First-principles data

polar orthorhombic (Pca21) HfO2 with Sn on 6.25% of the cation sites, (111) film at +2% biaxial strain, one quasi-random Hf30Sn2O64 cell, single domain, axis 1 the long one and 3 along the polarization as counted from fluorite by DFT (r2SCAN) (remark: not checked against measurements) -> elastic constant C11 202 GPa, elastic constant C22 374 GPa, elastic constant C33 370 GPa, elastic constant C23 104 GPa, elastic constant C13 31 GPa, elastic constant C12 67 GPa
clean p(2×2) Si(100) with tilted (buckled) surface dimers and adsorbed H2S, adsorbed as the whole molecule, 0.85 per square nanometre by HSE06-D3//r2SCAN+rVV10 (remark: the same calculation in r2SCAN+rVV10 missed its lab check; at best metastable, as a reacted form is lower in r2SCAN+rVV10) -> adsorption energy (negative if bound) -1.08 eV
gas-phase ion-pair formation e⁻ + Fe(dmbd)(CO)2 → Fe(dmbd)(CO)⁻ + CO⁺ + e⁻, dmbd: 2,3-dimethylbutadiene by r2SCAN-D4//ωB97X-D3(BJ) (remark: not checked against measurements; a ground state's spin is unsure) -> thermochemical threshold energy at 0 K 14.47 eV
RuAl(110) (clean surface), O atom (bonded to C, and to Al and Ru of the surface) of intact adsorbed hexafluoroacetylacetone (enol), areal coverage of 1.00 per square nanometer by r2SCAN ΔSCF on r2SCAN+rVV10 geometries (remark: not checked against measurements) -> core-level O 1s binding-energy shift (relative to O bonded to C in gaseous Hhfac, after adding the adsorbate-free surface's work function) -2.64 eV, initial-state part of the O 1s shift (relative to O bonded to C in gaseous Hhfac, after adding the adsorbate-free surface's work function) 0.51 eV, final-state (screening) part of the O 1s shift (relative to O bonded to C in gaseous Hhfac, after adding the adsorbate-free surface's work function) -3.15 eV
amorphous oxide of In and Zn in the atomic ratio 1:3, O atom (bonded to 1 In and 3 Zn; 3.20 Å from the defect) at interstitial H (charge -1; as H on metal; nearest metals Zn at 1.6 Å, Zn at 1.8 Å, In at 2.2 Å, Zn at 2.6 Å and Zn at 3.4 Å) by HSE06 on r2SCAN geometries (remark: such values missed their lab check; a learned potential made the glass; usually not the lowest form at this charge; includes a lasting rearrangement of the glass; the sign means little, as η is near 1) -> quadrupole coupling C_Q of ¹⁷O -2.07 MHz
wurtzite ZnO in P63mc, defect pair of F incorporated on the O sublattice and Na incorporated on the Zn sublattice, lowest-energy configuration for each charge state by hybrid DFT (HSE06) (remark: not checked against measurements) -> lowest principal value of the elastic dipole (positive if it expands the crystal) (charge 0) 6.5 eV, middle principal value of the elastic dipole (positive if it expands the crystal) (charge 0) 7.5 eV, highest principal value of the elastic dipole (positive if it expands the crystal) (charge 0) 7.9 eV
TiZrPb2O6 in R3m, Sn incorporated on the Pb sublattice, 3a site, CN = 9 (O), d_avg = 2.77 Å by r2SCAN with HSE06 band edges -> highest stable charge 2 e, lowest stable charge 0.00 e
reaction cyclo[CH(Si)CHCHCHCH]* → (Cp)* + Si* on Si-terminated NbSi2(10-12) by harmonic transition-state theory on RPBE//rev-vdW-DF2 (remark: the barrier may be too low, as DFT didn't follow the whole path) -> log10 of the forward rate constant in s⁻¹ (200 °C) 2.4, log10 of the forward rate constant in s⁻¹ (300 °C) 4.5, log10 of the forward rate constant in s⁻¹ (400 °C) 5.9, log10 of the backward rate constant in s⁻¹ (300 °C, per site at unit coverages) 4.5
(001)-oriented ferroelectric BaTiO3 film (P4mm) sandwiched between short-circuited rhodium-terminated RhAl(001) electrodes, monodomain ferroelectric of 17 cation planes with TiO2 terminations, CsCl-type RhAl epitaxially strained to it, atomically sharp interfaces by TASK on r2SCAN+rVV10 geometries (remark: the same calculation in HSE06 missed its lab check; the electrode is strained by up to 5.7%; carriers spilled into the film in r2SCAN+rVV10, so barriers and fields reflect a pinned band edge, not the interface) -> electron barrier (interface that the polarization points away from) 0.33 eV, electron barrier (interface that the polarization points toward) -0.27 eV, hole barrier (interface that the polarization points away from) 2.28 eV, hole barrier (interface that the polarization points toward) 2.88 eV
the reaction CCHC(CC)CHCHCC* → CCHCCHCHCC* + C2* on Ru(0001) by harmonic transition-state theory on r2SCAN+rVV10//rev-vdW-DF2 (remark: the same calculation in rev-vdW-DF2 missed its lab check on barriers) -> log10 of the forward rate constant in s⁻¹ (200 °C) -1.4, log10 of the forward rate constant in s⁻¹ (300 °C) 1.2, log10 of the forward rate constant in s⁻¹ (400 °C) 3.0, log10 of the backward rate constant in s⁻¹ (300 °C, per site at unit coverages) 0.9
F on O's site in amorphous In-Ga oxide (In:Ga = 2:1), mean over sites, Fermi level at the conduction band minimum, against ½F2 and ½O2 by DD-PBE0 (remark: a learned potential made the glass; not checked against measurements) -> formation energy (charge +1) -0.79 eV
cubic AlAs, Se incorporated on the As sublattice, in the q = +1 charge state by DFT (r2SCAN) -> on-site force constant of Se (in any direction) 7.5 eV/Å²
Ir(111) with adsorbed C2H4 by detailed balance with unit sticking on rev-vdW-DF2 (remark: this method missed its lab check on binding energies) -> log10 of the desorption rate constant in s⁻¹ (200 °C) 2.7, log10 of the desorption rate constant in s⁻¹ (300 °C) 5.1, log10 of the desorption rate constant in s⁻¹ (400 °C) 6.8
Al-doped Σ11(113)[1-10] symmetric tilt grain boundary in bcc Mo, Mo-site substitution, solute areal density 3.04 nm⁻² by PBEsol + Landauer transport (remark: the same calculation in r2SCAN missed its lab check on pure metals' clean boundaries; may not be converged) -> specific resistance added to the clean boundary's 0.22 fΩ m², specific resistance 1.04 fΩ m², mean electron reflection probability 56.6 %, Landauer conductance per area 0.5459 ×10¹⁵ S/m²
reaction Ni(cyclo[CCHCHCHCH])(NO)* → Ni(NO)* + cyclo[CCHCHCHCH]* on Ni/Si-terminated NiSi(111) by optB88-vdW//rev-vdW-DF2 (remark: this method puts whole depositions too far uphill) -> reaction energy (each species adsorbed separately) -0.01 eV
Pca2_1 Hf0.5Zr0.5O2 (110) slab in vacuum (8 cation layers), polar axis c, Hf and Zr in alternate planes, with 1 × (3 O replaced by 2 N) on each face per 37 Å² cell by LDA on r2SCAN+rVV10 geometries (remark: not checked against measurements) -> surface energy (mean of both faces, relative to the crystal and free NH3 and H2O at 0 K) 3.76 J/m², energy relative to the bulk monoclinic (P21/c) phase and free NH3 and H2O at 0 K 1122.9 meV per cation, energy of the crystal that it was cut from relative to the bulk monoclinic (P21/c) phase 43.9 meV per cation, energy change from the bare film (per 3 O replaced by 2 N, taking up NH3 and giving off H2O, negative if favorable) 4.533 eV, magnitude of the difference between its faces' vacuum levels 0.29 eV